Simulation summary

When tetragonal ordered TiTa₀.₅Nb₀.₅N₂ [I4/mmm, tetragonal] is calculated with r2SCAN, the density of states within about 0.2 eV of the Fermi energy is 0.453 states/eV per atom. When tetragonal SrSc₄Ni₅ [P4/mmm, tetragonal] is calculated with r2SCAN+rVV10, the density of states within about 0.2 eV of the Fermi energy is 0.612 states/eV per atom. We ran r2SCAN on a (1 0 1)-oriented surface of tetragonal ordered ScIn₀.₈Ga₀.₂ [P4/mmm, tetragonal] (9.4 Å film) (remark: doubtful) and found that its density of states within about 0.2 eV of the Fermi energy is 0.834 states/eV per atom. We ran HSE06 on a thin film exposing the (001) face of CaIn₂Ir₄Sn₄ (about 14 Å thick (on the ordered crystal's own axes), with Ge for the outermost Sn) and found that its density of states within about 0.2 eV of the Fermi energy is 0.363 states/eV per atom. We ran r2SCAN on a (1 1 0)-oriented surface of monoclinic Ag₄Cu [C2/c, monoclinic] (8.7 Å film) (remark: doubtful) and found that its density of states within about 0.2 eV of the Fermi energy is 0.317 states/eV per atom. We ran r2SCAN on a (1 0 1)-oriented surface of tetragonal NiCuIn₄ [P4/mmm, tetragonal] (7.1 Å film) and found that its density of states within about 0.2 eV of the Fermi energy is 0.497 states/eV per atom. We ran vdW-DF2 on a (0 0 1)-oriented surface of monoclinic NiAu₂Zn₂ [C2/m, monoclinic] (15.9 Å film) and found that its density of states within about 0.2 eV of the Fermi energy is 0.423 states/eV per atom. We ran r2SCAN on tetragonal CaLaSe₂ [I4₁/amd, tetragonal] and found that its density of states within about 0.2 eV of the Fermi energy is 0.402 states/eV per atom.